Calculated properties

| Crystal | Space group | Case | Theory | Remark | Result |
|---|---|---|---|---|---|
| cubic Y2O3 | Ia-3 | Hf on Y's site next to N on O's site, charge -1, spin 1/2, on the Y site with 6 O at a mean 2.28 Å, about C1 symmetry, nucleus: Y with 6 O at 2.24 to 2.38 Å, 3.81 Å from the atom with the most spin | PBEsol on HSE06 geometries | - | Voronoi spin population of the atom 0.116 electrons |
| gaseous Co(SiH3)(CO) | - | name: carbonyl(silyl)cobalt | binary-encounter-Bethe (BEB) theory on G0W0 levels//ωB97X-D3(BJ) | not checked against measurements | total electron-impact ionization cross section at 10 eV 0.395 Å²; total electron-impact ionization cross section at 12 eV 1.27 Å²; total electron-impact ionization cross section at 15 eV 2.84 Å²; total electron-impact ionization cross section at 20 eV 5.20 Å²; total electron-impact ionization cross section at 30 eV 8.57 Å²; total electron-impact ionization cross section at 50 eV 11.2 Å² |
| hydroxylated m-ZrO2(001) slab with 7.5 bridge-bonded OH per nm² of surface | - | C atom (in C8H26HfN4; bonded to 3 H and N; one of 8 alike) of reacted Hf(NMe2)4 (turned into C8H26HfN4 (with H2 from the slab, on O)), at a coverage of 0.93/nm² | HSE06 ΔSCF on r2SCAN+rVV10 geometries | its lab check passed, but had no case like this; other products may be lower | BE(C 1s) relative to E_vac of the surface prior to adsorption (single-line experimental calibration) 290.90 eV |
| an O vacancy with added Cl near the interface of amorphous Al2O3 on ZnO(11-20) | - | 0.5 Å into the amorphous Al2O3 from interface 1 | HSE06 | one site in one model | net spin moment of the cell at charge +1 0.00 Bohr magnetons; d(Cl–Al), shortest bond of the Cl atom, q = +1 2.237 Å; partial charge of the chlorine atom from intrinsic atomic orbitals, charge state +1 -0.34 e |
| Hf0.5Zr0.5O2:(Ge,Ce) in the polar Pca2₁ phase, on 6.25% and 6.25% of cation sites respectively | - | zero stress, one Hf14Zr14Ge2Ce2O64 SQS supercell, coherent switching path through the t-phase | r2SCAN+rVV10 | - | mean anion displacement relative to the cations 0.452 Å; effective charge per anion over the polarisation reversal path -1.93 e |
| gaseous CHFClBr | - | name: bromochlorofluoromethane | binary-encounter-Bethe (BEB) theory on G0W0 levels//ωB97X-D3(BJ) | not checked against measurements | Maxwellian electron-impact ionization rate coefficient at Te = 2 eV 1.8e-16 m³/s; Maxwellian electron-impact ionization rate coefficient at Te = 3 eV 1.8e-15 m³/s; Maxwellian electron-impact ionization rate coefficient at Te = 5 eV 1.3e-14 m³/s; Maxwellian electron-impact ionization rate coefficient at Te = 10 eV 6.9e-14 m³/s |
| shorted capacitor of polar (Pca21) Hf0.5Zr0.5O2 (001) on Ti-ended TiN(111) and under Mo(110) | - | 8 cation planes thick, ordered alloy, rock-salt TiN and bcc Mo strained to fit the film, abrupt single-domain model, polarization counted from cubic fluorite, polarized away from the top interface, planes counted from the interface that the polarization points away from | r2SCAN+rVV10 | not checked against measurements; the film became distorted at an interface | layer-averaged cation Bader charge (cation layer 1) 2.42 e; layer-averaged cation Bader charge (cation layer 2) 2.67 e; layer-averaged cation Bader charge (cation layer 3) 2.67 e; layer-averaged cation Bader charge (cation layer 4) 2.67 e; layer-averaged cation Bader charge (cation layer 5) 2.67 e; layer-averaged cation Bader charge (cation layer 6) 2.64 e |
| ferroelectric orthorhombic hafnium oxide | - | defect pair of substitutional Sc on the Hf site and substitutional Ti on the Hf site, charge 0, spin 1/2, about C1 symmetry, nucleus: Ti with 7 O at 1.98 to 2.28 Å, part of the defect, 2.03 Å from the atom with the most spin | HSE06 | a lower, rearranged state exists; the electron may be partly the host's own | Voronoi spin population of the atom -0.033 electrons; site-projected net spin of s character (PAW sphere) -0.002 electrons; local p-channel spin population (PAW-sphere projection) -0.003 electrons; integrated d spin density inside the atomic PAW sphere -0.032 electrons |
| one indium atom adsorbed on the bare (001) face of β-phase Mo2N | - | - | RPBE | the same calculation in r2SCAN+rVV10 missed its lab check on metal adatoms | adatom binding energy relative to the free atom (negative = bound) -2.184 eV |
| substrate-free Hf0.5Zr0.5O2 film 6 cation layers thick, cut parallel to the (001) plane of the monoclinic P21/c crystal | - | Hf and Zr in alternate planes, 2×1 cell, bare, doped with 1 N for O and 1 F for O per 53 Å² cell, dopants in the second cation layer at the face with the lower vacuum level before doping | one-shot HSE06 on r2SCAN+rVV10 orbitals and geometries | not checked against measurements | energy of solution of N from HF and NH3, releasing H2O 1.748 eV per N |
| Si dangling bond (backed by three O) with Sb in place of the Si near the interface of SiO2 on Si0.5Ge0.5(001) strained to Si | - | in the amorphous SiO2, 3.2 Å away from interface 2 | HSE06 | one site in one model; not checked against measurements | passivation reaction energy (negative if exothermic) exchanging atoms with rhombohedral Sb and Si (Fermi level at mid-gap of Si0.5Ge0.5) 1.46 eV |
| lone H adatom on the dehydroxylated, siloxane-reconstructed α-quartz SiO2(0001) surface | - | - | transition-state theory on PBEsol | the same calculation in r2SCAN+rVV10 missed its lab check on barriers; the search for paths was incomplete; the prefactor is assumed, and may be tenfold off; only a scale, as the barrier is under 3 kT | hop frequency per pathway in the easiest direction at 25 °C 5.7e+12 s⁻¹; hop frequency per pathway in the easiest direction at 100 °C 7.3e+12 s⁻¹; hop frequency per pathway in the easiest direction at 250 °C 1e+13 s⁻¹; hop frequency per pathway in the easiest direction at 400 °C 1.4e+13 s⁻¹ |